Relaxed structures from a DFT study of these cases:
- cleavage on the (0001) plane of Ga2O3 (R-3c); corundum-type structure
- the (0001) surface of Ga2O3 (R-3c); corundum-type structure, cut between atomic planes 0.60 Å apart, with Ga outermost on both sides

They can include metastable forms, forms that only their symmetry keeps from distorting, and reference structures, such as a clean host or a free molecule. Many lattices were held, and may come from another functional. Learned potentials proposed many of the starting structures, and made any amorphous part.

A slab (16 Ga and 24 O atoms), relaxed in r2SCAN with the first 10 atoms held:
40
Lattice="4.9945 0 0 2.4972 4.3253 0 0 0 29.9" pbc="T T F"
Ga 0.001 0 12.98
O 4.238 1.572 13.805
O 6.511 2.884 13.805
O 4.238 4.196 13.805
Ga 2.498 1.442 14.629
Ga 4.995 2.884 15.224
O 3.256 0.13 16.048
O 0.983 1.442 16.048
O 3.256 2.754 16.048
Ga 0.001 0 16.872
Ga 0.001 0 6.967
O 5.827 1.566 7.056
O 3.438 2.822 7.056
O 5.72 4.263 7.056
Ga 2.498 1.442 7.942
Ga 4.995 2.884 8.299
O 1.727 0.102 9.298
O 4.044 1.444 9.298
O 1.723 2.78 9.298
Ga 0.001 0 10.173
Ga 2.498 1.442 10.716
O 3.477 0.008 11.561
O 0.767 1.311 11.561
O 3.25 3.007 11.561
Ga 4.995 2.884 12.376
Ga 2.498 1.442 17.476
O 4.243 1.319 18.294
O 6.727 3.015 18.294
O 4.017 4.318 18.294
Ga 4.995 2.884 19.143
Ga 0.001 0 19.684
O 5.771 1.546 20.56
O 3.449 2.881 20.56
O 5.766 4.225 20.56
Ga 2.498 1.442 21.565
Ga 4.995 2.884 21.913
O 1.773 0.062 22.806
O 4.056 1.504 22.806
O 1.665 2.761 22.806
Ga 0.001 0 22.905
